Simulation summary

Au at the bcc Mo Σ13 (510)[001] symmetric tilt boundary, most stable site, one solute atom per 0.76 nm²; DFT (r2SCAN); shortest Au–Mo interatomic distance involving the solute: 2.91 angstrom; Bader charge of solute Au: -0.97 e; Voronoi volume of the Au solute: 19.5 Å3
trigonal Ta2C [P-3m1, trigonal], In diffusion via vacancies, on Ta's site, paired with a vacancy of Ta; DFT (r2SCAN); magnetic moment of In at the transition state: 0 Bohr magnetons; relaxation volume ΔV_rel at the transition state: 0.8 Å3; shortest In-C interatomic distance at the saddle point: 2.39 angstrom; shortest In-Ta interatomic distance at the saddle point: 2.85 angstrom
hydrolytic Si–N scission by the acid H3O⁺(aq) in a Si(NH2)2(OH)-NHSiH3 cluster representing silicon nitride, 6 further explicit waters, etchant at 1 mol/L, associative path; PBE0-D3(BJ)/SMD//B3LYP-D4 (remark: this method missed its lab check; the change with temperature is unreliable; probably overstates the barrier, as another protonated group would leave first; ωB97M-V's Si-N barriers are far below those from measured etch rates); log10 k (Eyring, per bond, k in s⁻¹, 80 °C, 1 M etchant): 4.1; log10 k (Eyring, per bond, k in s⁻¹, 160 °C, 1 M etchant): 5.8
amorphous Ga-Zn oxide (Ga:Zn = 5:1), Ga atom (bonded to 5 O; 3.42 Å from the defect) at an O vacancy (charge +2; the missing O was bonded to 3 Ga; nearest metals Ga at 1.5 Å, Ga at 2.0 Å, Ga at 2.8 Å, Ga at 3.0 Å and Ga at 3.4 Å); LAK on r²SCAN geometries (remark: such values missed their lab check; a learned potential made the glass); quadrupole interaction constant C_Q of the ⁷¹Ga nucleus: 8.8 MHz
a-In2O3, O atom (neighbours In at 2.05 Å (which has 4 O), In at 2.09 Å (5 O), In at 2.10 Å (6 O); 2.91 Å from the defect) at an O vacancy (charge 0; the missing O was bonded to 4 In; nearest metals In at 1.9 Å, In at 2.1 Å, In at 2.3 Å, In at 2.8 Å and In at 3.9 Å); r²SCAN with half a core hole (remark: such values missed their lab check; a learned potential made the glass; the structure isn't a minimum in HSE06; it may ionize in a larger cell); E_onset(with defect) − E_onset(without defect) for the same atom's O K-edge absorption: -0.60 eV; shift of the intensity-weighted mean energy of the O K-edge absorption vs. the same atom with the defect absent: -0.23 eV
amorphous In-Ga-Zn oxide (In:Ga:Zn = 3:1:1), In atom (bonded to 6 O; 3.39 Å from the defect) at interstitial H (charge -1; as H on metal; nearest metals Zn at 1.7 Å, In at 1.8 Å, Zn at 2.8 Å, Ga at 3.1 Å and In at 3.2 Å); LAK on r²SCAN geometries (remark: such values missed their lab check, which had only other elements; a learned potential made the glass; usually not the lowest form at this charge); nuclear quadrupole interaction constant C_Q(¹¹⁵In): -164 MHz
a-SiOₓ (x = 1.5, Si44O66 model), one He atom, at one cell's lowest site, centred 3.04 Å from the nearest atom of the undisturbed glass, closest contact He to O 3.04 Å; r²SCAN+rVV10 (remark: not checked against measurements; the glass is a bond-switching model); solution energy (relative to the free gas, negative if bound): -0.05 eV; zero-point energy (ZPE) contribution to the energy of solution: 0.02 eV
HfO2(-111) (monoclinic, fluorinated surface, 18.3 F/nm²), reaction Hf(NH3)2* + 4 F* → Hf vacancy + HfF4(NH3)2(g) at a top Hf atom (originally bonded to 6 F; already out on the surface, 6.3 Å from its lattice site), in a rebuilt form of the surface, 1.31 nm² cell; rev-vdW-DF2//r²SCAN+rVV10 (remark: not checked against measurements; the surface has many rebuilt forms, and lower ones may exist; the surface is metastable, as it has a lower form); etch product desorption energy: 2.96 eV
the reaction CHC* → CH* + C* on Al-terminated Ni2Al3(10-11); optB88-vdW//rev-vdW-DF2 (remark: not checked against measurements); reaction energy for separately adsorbed reactants and products: -1.58 eV
interstitial H near the interface of SiO2 on GaN(1-100), 0.1 Å into the amorphous SiO2 from interface 1, bonded to 1 N at charge +1, bonded to 1 N at charge -1, Fermi level at the VBM of GaN, against H2 molecules; DFT (r2SCAN) (remark: one site in one model; the H stays a proton, with its electrons on the stack's own atoms; not checked against measurements); defect formation energy in charge state 0: 0.97 eV; defect formation energy in charge state -1: 3.34 eV
near-interface V_O, monoclinic ZrO2(001) on amorphous SiO2, 0.2 Å into the monoclinic ZrO2 from interface 1, total charge 0, reaction: the O vacancy + H2 → 2 H on its cations; r²SCAN+rVV10 (remark: one path at one site in one model; not checked against measurements); forward barrier height: 0.62 eV; E_TS − E_FS: 1.58 eV; reaction energy ΔE_r (E_FS − E_IS): -0.96 eV
Ti_1 on Os(0001); r²SCAN+rVV10; shortest adatom–Os bond length at the global-minimum site: 2.45 angstrom; Δz from the clean surface's topmost atom, at the most stable binding site: 1.85 angstrom; atoms-in-molecules (AIM) charge at the lowest-energy site: 1.21 e; absolute Hirshfeld spin moment of the adatom at its most stable site: 0.00 Bohr magnetons; energy in the hcp hollow less that in the fcc hollow: -0.380 eV
hexagonal MoP [P-6m2, hexagonal], Sn solute, rich limits set by the pure elements or spontaneous vacancies, ignoring other compounds; DFT (r2SCAN) (remark: this method missed its lab check; this route is in doubt); equilibrium activation energy for diffusion by the Mo vacancy mechanism, relative to its most stable site (Mo-rich limit): 8.82 eV; Q (V_Mo mechanism, equilibrium, P-rich, from the most stable site): 4.58 eV
gaseous WCp(CO)2, name: dicarbonyl(cyclopentadienyl)tungsten; G0W0@ωB97X-D3(BJ)//ωB97X-D3(BJ) (remark: not checked against measurements; a ground state's spin is unsure); binding energy of occupied level 7, counted from the highest, with levels of like energy grouped: 10.4 eV; binding energy of occupied level 8, counted from the highest, with levels of like energy grouped: 13.5 eV; binding energy of occupied level 9, counted from the highest, with levels of like energy grouped: 13.8 eV; binding energy of occupied level 10, counted from the highest, with levels of like energy grouped: 14.1 eV; binding energy of occupied level 11, counted from the highest, with levels of like energy grouped: 14.5 eV; binding energy of occupied level 12, counted from the highest, with levels of like energy grouped: 14.5 eV
C-type Y2O3, Al-on-Y substitution adjacent to a Hf-on-Y substitution (Al_Y–Hf_Y), charge +1, on the Y site with 6 O at 2.25 to 2.33 Å and the Y site with 6 O at 2.28 Å, atom: Hf with 6 O at 2.02 to 2.19 Å, part of the defect; r²SCAN ΔSCF (remark: such values missed their lab check, which had only other elements; the frozen core may make Hf's shifts 10 to 20% too large); ΔE_B(Hf 4f) relative to Hf_Y (q = +1): -0.48 eV; initial-state contribution to the Hf 4f core-level shift relative to substitutional Hf on the Y site in charge state +1: -0.51 eV; final-state relaxation contribution to the Hf 4f BE shift (reference: Hf on the Y sublattice at charge +1): 0.03 eV
precursor complex in the gas-phase ligand metathesis of TiHCl3 with AlH3 giving TiH2Cl2 and AlH2Cl, singlet; PW6B95-D3(BJ)//ωB97X-D3(BJ) (remark: not checked against measurements); enthalpy relative to the separated reactants at 298 K: -133.1 kJ mol⁻¹
an extra Ge atom in amorphous In2O3, Fermi level at mid-gap; DFT (r2SCAN) (remark: not checked against measurements; a learned potential made the glass; the cell was lower at charge +3, which isn't counted); energetically favored charge state: 4 e
gas-phase dissociation P(NEt2)2(OH) → P(NEt2)(OH) + NEt2; ωB97M-V//ωB97X-D3(BJ) (remark: not checked against measurements); energy required to break the bond at T = 0 K: 3.06 eV
bare rutile SnO2(110), band of the Hf-Cl stretch of Cl bonded to Hf (one mode per cell) at the reacting site after the step HfCl4 → HfCl3* + Cl*, 1.3 nm² cell; DFT-PBEsol (remark: not checked against measurements; the product may have lower forms; rough, from few k-points); in-plane IR intensity per cell (x + y): 27 km/mol
cubic CaF2 [Fm-3m, cubic], F self-interstitial adjacent to a F self-interstitial (F_i–F_i), in its lowest form at each charge; HSEsol (remark: the supercell may bias an open shell's anisotropy; not checked against measurements); P_min (q = 0), lowest principal value of the elastic dipole tensor P_ij (P > 0 for expansion): 5.9 eV; intermediate eigenvalue of the elastic dipole tensor in charge state 0 (positive for lattice expansion): 8.7 eV; P_1 in the 0 charge state (elastic dipole principal values ordered P_1 ≥ P_2 ≥ P_3, positive for dilatation of the crystal): 11.2 eV
S impurity at the (11-22) symmetric tilt boundary with [1-100] tilt axis in hexagonal close-packed Ru, one solute atom per 0.95 nm²; DFT-PBEsol (remark: the same calculation in r2SCAN missed its lab check); E_seg at the most favorable segregation site, relative to a substitutional site in bulk Ru (negative if bound): -0.87 eV
bare HfN(100), recoil ejection of Hf from the surface, kick along the outward normal to the Hf atom, which has 5 Hf-N bonds to the surface and lies 0.14 Å below the highest atom, 0.82 nm² cell at 0 K; DFT (r2SCAN) (remark: not checked against measurements); rigid dissociation energy for loss of neutral Hf (no atoms relaxed): 9.47 eV
β-Si3N4(0001) with NH2 and NH coverages of 6.0 and 6.0 nm⁻², band of the bend of NH bonded to two Si (mixed with the antisymmetric Si-N stretch of NH bonded to two Si; the lower in wavenumber of 2 such; one mode per cell) at the reacting site after the step Ru(chd)(CO)3 → Ru(chd)(CO)2* + CO (chd = 1,3-cyclohexadiene), 1.5 nm² cell; rev-vdW-DF2 (remark: such values missed their lab check in r2SCAN+rVV10; the product may have lower forms); harmonic vibrational frequency: 1128 cm⁻¹
hydroxylated α-quartz SiO2(0001) (9.7 geminal OH/nm²), C atom (in a molecule with no bond to the surface; bonded to H, O and 2 C) of intact adsorbed iPrOH, coverage 0.70 per nm²; PBEsol ΔSCF on r²SCAN+rVV10 geometries (remark: its lab check passed, but had no case like this); binding energy E_b of the carbon 1s level with respect to the vacuum level of the surface without adsorbates (calibrated to one measured line): 292.05 eV
clean Ta-terminated θ-TaN(0001), ordered monolayer of the carboxylic acid C7H6O2 (R-COOH → RCOO* + ½ H2, R = phenyl), 4.48 molecules per nm², 2 per cell; r²SCAN+rVV10 on rev-vdW-DF2 geometries (remark: this kind of calculation missed its lab check; such changes were mostly too negative; a carboxylate has bent over, and binds through its carbon too; a packing with broken molecules is lower, so the layer may not last); ΔΦ: -1.81 eV
the aqueous cleavage of the Si-N bond of Si(NH2)(OH)2-NH2 (a cluster model of silicon nitride) by H2F3⁻, 3 further explicit waters, etchant at 1 mol/L, an alternative to the lowest path found, associative path; PBE0-D3(BJ)/SMD//B3LYP-D4 (remark: this method missed its lab check; ωB97M-V's Si-N barriers are far below those from measured etch rates); free energy of activation ΔG_act (25 °C, max. rise from reactants or any prior minimum): 40.6 kJ mol⁻¹
Na_i in amorphous Ni55W45, relaxed from the largest voids, mean over sites; DFT (r2SCAN) (remark: this method missed its lab check; a learned potential made the glass; single hops understate the barrier to diffusion); min E_m (single hop): 1.86 eV
reaction TiCpCl3* + Si* → TiCpCl2* + SiCl* on Si-terminated C54-TiSi2(111) precovered with 8.8 Si per nm², 1.82 nm² cell; rev-vdW-DF2 (remark: the saddle has no imaginary mode on a rigid slab; the surface itself rearranges; the search may have missed a lower arrangement of the layer); stretched Ti-Cl bond length in the TS geometry (bond breaking): 2.56 angstrom; r(Cl···Si) of the newly forming bond in the transition structure: 2.33 angstrom; q_Bader(ads) at the TS: -0.33 e; ZPVE correction to the forward barrier height: -0.01 eV
near-interface N dangling bond with two Si back-bonds at nitrided SiO2 on Si0.75Ge0.25(110) strained to the Si lattice constant, 0.3 Å into the amorphous SiO2 from interface 2, total charge -1, reaction: N-H + H in a bond of the channel → bare N + H2; DFT (r2SCAN) (remark: one path at one site in one model; the bonds that change differ from those named; not checked against measurements); forward barrier height: 1.20 eV; E_TS − E_FS: 0.70 eV; reaction energy ΔE_r (E_FS − E_IS): 0.51 eV
antipolar Pbca-ZrO2 with 1.56% O-site vacancies that are not charge-compensated, clamped to the polar phase's (111) plane at -2% biaxial strain, in its own lowest orientation, Zr32O63 cell; r²SCAN+rVV10; average Bader charge of Zr: 2.65 e; average Bader charge of O: -1.34 e
a free-standing (011) film of 5 cation layers cut from polar orthorhombic (Pmn21) HfO2, indexed on a 3.4 × 5.1 × 3.8 Å cell, with 2 × (O replaced by NH) on each face per 43 Å² cell; one-shot HSE06 on r²SCAN+rVV10 orbitals and geometries (remark: not checked against measurements; it may have no barrier to the lower form; sensitive to the arrangement of H; only metastable; the k-mesh can miss a band edge); χ (bulk CBM, P⁺ surface): 0.84 eV; electron affinity χ of the negatively poled surface, referenced to the bulk conduction band minimum: 3.01 eV
indium gallium oxide (amorphous, 3 In per 1 Ga), O atom (bonded to 4 In; 3.13 Å from the defect) at interstitial H (charge -1; as H on metal; nearest metals In at 1.8 Å, In at 1.9 Å, In at 2.9 Å, In at 3.2 Å and In at 3.3 Å); DFT (r2SCAN) (remark: such values missed their lab check; a learned potential made the glass; usually not the lowest form at this charge); ¹⁷O quadrupole coupling constant (C_Q): 3.04 MHz; quadrupolar asymmetry: 0.68